First-principles data

Calculations on Ta$_{5}$Nb$_{4}$ in Fmmm, no. 69 with r²SCAN yield a longest Ta bond length in the first coordination shell of 2.883 Å.
Calculations on Lu$_{3}$O in P6$_{3}$/mcm, no. 193 with SevenNet-0 (machine-learned potential) yield a lowest optical phonon frequency at Γ (imaginary shown as negative) of -248.7 cm^-1.
Calculations on Cd$_{5}$MgSe$_{4}$Te$_{2}$ in P3m1, no. 156 with HSE06 yield an a of 4.427 Å, a lattice constant c of 21.62 Å, a density of 5.236 g/cm3, an average distance from each atom to its closest neighbor of 2.681 Å, a shortest Se nearest-neighbour distance of 2.577 Å and a longest Se bond length in the first coordination shell of 2.688 Å.
With rev-vdW-DF2, we obtain for YInCl$_{6}$ in C2/m, no. 12 a median optical excitation energy of 8.194 eV and a ΔE vs. C2 order of -4.254 meV/atom.
With r²SCAN, we obtain for RbNaCdTe$_{2}$ in C2, no. 5 a calculated band gap of 1.52 eV.
Calculations on copper cadmium tin selenide in Pmm2, no. 25 (sheared by +1.5% between the [001] and [010] axes) with r²SCAN yield an average distance from each atom to its closest neighbor of 2.453 Å, a shortest Se nearest-neighbour distance of 2.391 Å and a longest Se bond length in the first coordination shell of 2.719 Å.
Calculations on Ti$_{3}$Rh in Cmcm, no. 63 with HSE06 yield a bulk modulus B of 160 GPa.
With PBEsol, we obtain for YAgAl in C2/m a volume per atom of 20.9 Å³ per atom.
Calculations on Ni$_{2}$CuIn$_{4}$ in R$\bar{3}$m, no. 166 with PBEsol yield an enthalpy of formation of -0.04 eV atom⁻¹.
Calculations on MoMn$_{2}$Ga in Fm$\bar{3}$m, no. 225 with r²SCAN (remark: doubtful) yield a volume per atom of 14.4 Å³ per atom.
Calculations on ordered Si$_{0.5}$Ge$_{0.5}$O$_{2}$ in I$\bar{4}$, no. 82 (sheared by +3.6% between the [100] and [001] axes) with r²SCAN yield a m$_{e}$* of 0.54 mₑ.
Calculations on TiWCo$_{5}$NiAl$_{4}$ in Pmmm, no. 47 with MACE-MPA-0 (machine-learned potential) yield a volume per atom of 12.2 Å³ per atom.
Calculations on ZrIrGa$_{5}$ in P4/mmm, no. 123 with v2-sregTM yield an electronic DOS in a window of about ±0.2 eV centered on the Fermi energy of 0.373 states/eV per atom.
With r2SCAN+rVV10, we obtain for C$_{14}$H$_{8}$Se$_{2}$ in P2$_{1}$/c, no. 14 ((100) biaxial strain, ε = +2%) a m$_{e}$* of 2.23 mₑ.
Calculations on Li$_{2}$C$_{2}$N$_{2}$SeS in P1, no. 1 (P1 ordering, 67% unlike pairs) with r²SCAN (remark: doubtful: the cell isn't fully relaxed) yield an enthalpy of formation of -0.39 eV atom⁻¹.
With MS-PBEl, we obtain for Pd$_{3}$PtTe$_{6}$ in R3m, no. 160 an electronic DOS in a window of about ±0.2 eV centered on the Fermi energy of 0.367 states/eV per atom.
With v2-sregTM, we obtain for Co$_{4}$PtPd$_{2}$Ni$_{3}$ in P4mm, no. 99 (pressurized to 15 GPa) an electronic DOS in a window of about ±0.2 eV centered on the Fermi energy of 0.967 states/eV per atom, a spin polarisation near the Fermi level of -63.97 % and a highest spin magnetic moment among all atomic sites of 1.840 Bohr magnetons.
With r²SCAN, we obtain for Sc4AgNi2Zn in R-3m a volume per atom of 17.4 Å³ per atom.
With PET-OMAD-S (machine-learned potential), we obtain for YAu$_{2}$Zn$_{5}$ in Immm, no. 71 ((001) biaxial strain, ε = +0.75%) a volume per atom of 17.4 Å³ per atom.
With SG4, we obtain for A15 niobium-germanium an electronic DOS in a window of about ±0.2 eV centered on the Fermi energy of 1.436 states/eV per atom.
Calculations on RbYO$_{2}$ in R$\bar{3}$m, no. 166 with PBEsol yield a density of 5.121 g/cm3, an average distance from each atom to its closest neighbor of 2.447 Å, an a of 3.462 Å, a lattice constant c of 19.34 Å and an average of the 6 shortest interatomic distances from the Y site of 2.300 Å. Experimentally, it has a = 3.48, c = 19.5 Å (α-NaFeO2 type).
With HSE06, we obtain for In$_{2}$ZrBr$_{6}$ in P$\bar{3}$1m, no. 162 (pressurized to 3 GPa) a calculated band gap of 1.53 eV.
With HSE06, we obtain for In$_{3}$AlSbP$_{2}$As in Ima2, no. 46 ((001) biaxial strain, ε = -1%) a calculated band gap of 0.73 eV.
With HSEsol, we obtain for GeBi2S2Te2 in Imm2 (at 4 GPa) a calculated band gap of 0.00 eV.
With PBEsol, we obtain for CrNi$_{2}$Ga in P4/mmm, no. 123 a second-order elastic constant C$_{12}$ of 134.9 GPa, a second-order elastic constant C$_{13}$ of 157.7 GPa, a second-order elastic constant C$_{33}$ of 219.0 GPa, a second-order elastic constant C$_{44}$ of 113.8 GPa, a highest spin magnetic moment among all atomic sites of 2.627 Bohr magnetons and a MCA energy (positive for easy-axis anisotropy) of -0.041 meV/atom.
With B3PW91, we obtain for CoFCl in P2$_{1}$/m, no. 11 (up-up-down-down spin configuration) a highest spin magnetic moment among all atomic sites of 2.669 Bohr magnetons and a ΔE with respect to the parallel-spin start of -4.336 meV per Co atom.
Calculations on SrV10O15 in Cmce (+2% uniaxial strain along [010]) with PBEsol yield a magnetic moment per atom of 0.23 μ_B/atom.
With HSE06, we obtain for Pb$_{3}$Be$_{3}$S$_{2}$Se$_{4}$ in Cm, no. 8 ([010] axis strained uniaxially by -0.75%) (remark: doubtful: the k-mesh, or the interpolation on it, may be too coarse) a reflectance R at λ = 589 nm of 27.26 %, a refractive index at 589 nm of 3.184 and an imaginary part of the refractive index at 589 nm of 0.053.
Calculations on C$_{2}$H$_{6}$Mg in P2$_{1}$/c, no. 14 with r2SCAN+D3(BJ)-ATM+SOC yield a m$_{e}$* of 0.45 mₑ.
Calculations on AgP$_{3}$O$_{8}$ in C2/m, no. 12 with TPSS yield an enthalpy of formation of -1.74 eV atom⁻¹.
With BEEF-vdW, we obtain for Ba$_{2}$CdSeO$_{6}$ in Fm$\bar{3}$m, no. 225 a longitudinal sound velocity v$_{l}$ (polycrystalline) of 5.305 km/s, an isotropic aggregate V$_{S}$ of 2.958 km/s and a θ$_{D}$ from elastic constants of 403.5 K.
Calculations on Heusler MnCo$_{2}$Si in Fm$\bar{3}$m, no. 225 (+2.4% biaxial strain parallel to (001), zero out-of-plane strain) with PBEsol yield an electronic DOS in a window of about ±0.2 eV centered on the Fermi energy of 0.315 states/eV per atom, an average v$_{F}$ of 5.043 10⁵ m/s, a spin polarisation near the Fermi level of 98.53 %, a highest spin magnetic moment among all atomic sites of 2.901 Bohr magnetons, a ΔE vs. the undeformed cell of 19.58 meV/atom and an average in-plane stress (σ$_{xx}$ + σ$_{yy}$)/2 (tensile > 0) of 11.50 GPa. Measurements on unstrained MnCo2Si (L21, Fm-3m) find an ordered moment of 3.6 μB (for Mn).